Simulation summary

According to ωB97M-V//ωB97X-D3(BJ), the gas-phase dissociation SiF4(NMe3)⁺ (in loosely held pieces) → SiF4 + NMe3⁺ (remark: not checked against measurements) has a dissociation energy at 0 K of 0.15 eV.